First-principles data

DFT-PBEsol gives the point defect B(Si) (site 1 of 7) in SnSi13 (Imm2, No. 44) (substitution level 1/26) a substitutional energy of 0.77 eV.

HSE06+D3 predicts that a sheet of ordered Hf0.75Zr0.25S2 (R-3m, No. 166) (N = 2 layers) has an average nearest-neighbor distance ⟨dNN⟩ of 2.536 Å, a thickness excluding van der Waals radii of 9.029 Å and an average interlayer spacing of 6.158 Å.

DFT-PBEsol gives a (100) film of MoB (about 8 Å thick, with Fe for the outermost Mo) a net spin moment of 0.37 μB per atom.

AM05 gives the point defect v(Zr)^0 in L21 ZrFe2Si (periodic cell with 32 atoms) (remark: doubtful: the moment doesn't fit the electron count, so bands are partly filled on this k-mesh) a net spin magnetisation per cell of 17.87 μB and a highest spin moment of any atom of 1.978 μB.

DFT-PBEsol predicts that a neutral Se-on-Te antisite in a sheet of In2SSeTe (35-atom cell, from the pure elements) has a formation enthalpy of -0.68 eV.

HSE12s predicts that the (110) Ti4FePd3 surface (P4/mmm, No. 123) (10.0 Å thin film) has a near-Fermi-level density of states (DOS, window half-width ≈ 0.2 eV) of 0.650 states/eV per atom.

DFT-PBEsol gives the point defect Br(Te) (site 3 of 6) in ordered Cd0.25Zn0.75S0.25Te0.75 (Pm, No. 6) (substitution level 1/12) a substitutional energy of 0.40 eV.

DFT-PBEsol predicts that the point defect Ti(Pt) (next to 2 Cu and 10 Pt) in Pt7Cu (Fm-3m, No. 225) (substitution level 1/28) has a substitutional energy of -3.34 eV.

hybrid DFT (HSE06) predicts that the (110) IrCo2Al surface (P4/mmm, No. 123) (7.4 Å thin film) has a calculated Eg of 0.00 eV.

vdW-DF3-opt2 predicts that a neutral H interstitial in Ti4Nb3Pt2 (P-3m1) (36-atom cell) has a near-Fermi-level density of states (DOS, window half-width ≈ 0.4 eV) of 0.720 states/eV per atom.

SCAN+rVV10 gives the point defect Ti(Al)^0 (site 2 of 2) in Al4TiGeO10 (Amm2, No. 38) (periodic cell with 48 atoms) a net spin magnetisation per cell of 1 μB and a highest spin moment of any atom of 0.727 μB.

hybrid DFT (HSE06) predicts that a (001) film of Rb2HgGeSe4 (~14 Å thick, indexed on the ordered crystal's axes, outermost Se replaced by Te) (remark: doubtful: the cells may differ in a second way, such as a distortion that only some of them made, so their differences needn't come from the stated change) has a conduction band minimum below the vacuum level of 3.43 eV.

TM predicts that the point defect Sb(Ge) in YAlGeO5 (Pbam, No. 55) (substitution level 1/4) has a net spin magnetisation per cell of 1 μB and a highest spin moment of any atom of 0.240 μB.

DFT (LDA) predicts that the (100) D022 VPt3 surface (I4/mmm, No. 139) (5.8 Å thin film) has a work function φ of 5.32 eV.

r2SCAN+SOC gives Pd substituting for Ag in Ni4AgIn (F-43m) (1 in 4) (remark: not the ground state; doubtful) a near-Fermi-level density of states (DOS, window half-width ≈ 0.4 eV) of 0.996 states/eV per atom.

DFT-PBEsol predicts that the (100) α-cristobalite GeO2 surface (5.0 Å thin film) has a conduction band minimum below the vacuum level of 4.85 eV.